DFT results

crystal & symmetry & system & functional & result & experiment \\
\hline
Ba₂ZrTiO₆ & No. 225 & under uniaxial strain of -1.5% in the [111] direction & r²SCAN & a-axis lattice constant 8.175 Å; density 6.199 g/cm3; mean nearest-neighbour (NN) spacing 2.172 Å; distance from zirconium to the closest atom in its first coordination shell 2.103 Å; longest Zr–neighbour distance in the first coordination sphere 2.103 Å; ⟨ε_⊥⟩ 0.367 % & - \\
cubic SrZrO₃ & - & (111) plane strained biaxially by +2% & PBE & a-axis lattice constant 4.200 Å; density 5.089 g/cm3; mean nearest-neighbour (NN) spacing 2.267 Å; distance from strontium to the closest atom in its first coordination shell 2.935 Å; longest Sr–neighbour distance in the first coordination sphere 3.004 Å; perpendicular strain ε_⊥ along the (111) normal -1.530 % & unstrained SrZrO3 (cubic perovskite, Pm-3m): a = 4.154 Å; unstrained SrZrO3 (cubic, Pm-3m): density = 5.48 g/cm³ (theoretical (X-ray) density) \\